Cs2AgCuF6 in I4/mmm, No. 139 by r2SCAN -> formation energy per atom -2.24 eV/atom
CsGd(SeO4)2 in P-3, No. 147 by r2SCAN -> EFG tensor eigenvalue Vzz for Cs 5.90 ×10²¹ V/m², (Vxx − Vyy)/Vzz at the Cs site 0.00, unsigned quadrupole coupling constant (QCC) of Cs 0.489 MHz, highest ν_NQR(Cs) 0.105 MHz, EFG tensor eigenvalue Vzz for Gd -5.93 ×10²¹ V/m², (Vxx − Vyy)/Vzz at the Gd site 0.00
MnAsTe4 in P2/m, No. 10 by r²SCAN+rVV10 -> elastic modulus c11 36.3 GPa, elastic modulus c12 29.1 GPa, elastic modulus c13 22.3 GPa, elastic modulus c22 52.2 GPa, elastic modulus c23 30.8 GPa, elastic modulus c33 65.1 GPa
NaPaCl6 in R-3, No. 148 by r²SCAN + spin-orbit coupling -> magnitude of the valence-band spin splitting 0.00 meV, VB spin-splitting coefficient α 0.00 eV Å, magnitude of the conduction-band spin splitting 0.00 meV, spin-splitting strength α in the conduction band 0.00 eV Å
CaZnV2O6 in P-1 by r²SCAN+U -> effective mass mn* for electrons 2° away from the a axis 2.5 m0, electron effective mass at 16° from the c axis 14 m0, electron effective mass at 7° from the normal to the ac plane 20 m0
SrScAg2 in P4/mmm, No. 123 by r2SCAN -> CIELAB lightness 74, a* coordinate in CIELAB color space -6, CIE b* 3, chroma in the CIE L*a*b* colour space 7
Li6BiSb in R-3m, No. 166 by r²SCAN shifted to the HSE06 gap + spin-orbit coupling -> static refractive index n(0) 3.14, high-frequency dielectric constant 9.84, index of refraction at 589 nm 3.85, Δn(λ → ∞) 0.005, optical birefringence at 589 nm 0.041, threshold energy for direct absorption of 1 per micrometer 1.81 eV
InNbF6 in R-3m, No. 166 by r2SCAN -> electron effective mass in the ab plane 24 m0, electron effective mass along c 24 m0
ScNpBr6 in C2/m, No. 12 by r²SCAN+rVV10 -> in-plane electron mass 1.1 m0, density of states effective mass for electrons 1.3 m0, effective density of states for electrons at T = 300 K 3.9e+19 cm⁻³, gap to the next-higher conduction band in the same spin channel 0.07 eV, opposite-spin CB edge relative to the overall CB minimum 0.16 eV, hole effective mass mh* 3.8 m0
La2Pd6Au in P-3m1, No. 164 by r2SCAN -> plasma frequency ωp 2.86 eV, r.m.s. Fermi speed 5.08 ×10⁵ m/s, ρ·λ 30.9 ×10⁻¹⁶ Ω m², min. plasma freq. 2.30 eV, plasma frequency along the direction where it is highest 3.72 eV, product of bulk resistivity and mean free path (ρ0λ) along the optimal axis 18.1 ×10⁻¹⁶ Ω m²
Th(C2O4)2·2H2O in C2/c, No. 15 by r²SCAN+rVV10 -> closest H–O contact distance 0.97 Å, closest C–O contact distance 1.24 Å, closest Th–O contact distance 2.45 Å
BaNdCo2O5 in P4/mmm, No. 123 by r²SCAN+U -> mean Bader effective charge QB of Ba 1.57 e, mean Bader effective charge QB of Nd 2.20 e, mean Bader effective charge QB of Co 1.38 e, mean Bader effective charge QB of O -1.31 e
Ca3Rh3Zn in Cmcm, No. 63 by r2SCAN -> small-sphere absorption in water over the 400–700 nm range 18 μm²/μm³, small-sphere absorption in water over the 700–1350 nm range 5.0 μm²/μm³
CeZn2Ga2 in I4/mmm, No. 139 by r2SCAN -> interband part of Im ε(ω) at a photon energy of 0.5 eV 36, interband part of Im ε(ω) at a photon energy of 0.75 eV 46, interband part of Im ε(ω) at a photon energy of 1 eV 38, interband part of Im ε(ω) at a photon energy of 1.25 eV 28, interband part of Im ε(ω) at a photon energy of 1.5 eV 26, interband part of Im ε(ω) at a photon energy of 2 eV 25
BaHg(SeO4)2 in R-3 by r2SCAN -> electron occupation of the 5p subshell per barium atom 6.0, occupied Ba 5p band center relative to the valence band maximum -10.37 eV, electron occupation of the 5d subshell per mercury atom 9.9, occupied Hg 5d band center relative to the valence band maximum -4.15 eV, electron occupation of the 4p subshell per selenium atom 1.4, occupied Se 4p band center relative to the valence band maximum -5.30 eV
O3-sodium chromite in R-3m, No. 166 by r²SCAN+U -> EFG tensor eigenvalue Vzz for Na -1.27 ×10²¹ V/m², (Vxx − Vyy)/Vzz at the Na site 0.01, unsigned quadrupole coupling constant (QCC) of Na 3.19 MHz, highest ν_NQR(Na) 1.59 MHz, EFG tensor eigenvalue Vzz for Cr 0.80 ×10²¹ V/m², (Vxx − Vyy)/Vzz at the Cr site 0.29
Rb3Sr2BiO6 in C2/m by r2SCAN -> electron occupation of the 4p subshell per rubidium atom 6.0, occupied Rb 4p band center relative to the valence band maximum -9.92 eV, electron occupation of the 6s subshell per bismuth atom 1.1, occupied Bi 6s band center relative to the valence band maximum -7.84 eV, electron occupation of the 6p subshell per bismuth atom 1.2, occupied Bi 6p band center relative to the valence band maximum -2.89 eV
Ag3Sc3HfSe8 in R-3m, No. 166 by r2SCAN -> closest Hf–Se contact distance 2.69 Å, closest Sc–Se contact distance 2.72 Å, closest Ag–Se contact distance 2.88 Å
CaPt2Al3 in C2/m, No. 12 by r2SCAN -> closest Pt–Al contact distance 2.44 Å, closest Ca–Pt contact distance 3.06 Å, closest Ca–Al contact distance 3.17 Å
KTlPuBr6 in P-31c by r²SCAN+rVV10 -> effective mass of electrons 32.00 m0
Hf6MnRu5 in Immm, No. 71 by r2SCAN -> net spin moment 0.00 μB per atom
MgV6O5F19 in P1, No. 1 by r²SCAN+U+rVV10 -> B/G 1.49, longitudinal elastic wave velocity (vl) 4.46 km/s, shear-wave speed cs 2.65 km/s, mean sound velocity vm 2.94 km/s, ΘD 382 K, amorphous limit of the lattice thermal conductivity 1.0 W m-1 K-1
Sc2Hf2N3 in C2/m, No. 12 by r2SCAN -> elastic modulus c44 134 GPa, elastic modulus c55 105 GPa, elastic modulus c66 147 GPa, elastic modulus c15 7.1 GPa, elastic modulus c25 -1.2 GPa, elastic modulus c35 -25.7 GPa
VCo4Ge2 in R-3m, No. 166 by r2SCAN (remark: metallic, and in good metals electrons carry most of the heat) -> B/G 2.32, longitudinal elastic wave velocity (vl) 5.64 km/s, shear-wave speed cs 2.95 km/s, mean sound velocity vm 3.30 km/s, ΘD 423 K, amorphous limit of the lattice thermal conductivity 1.2 W m-1 K-1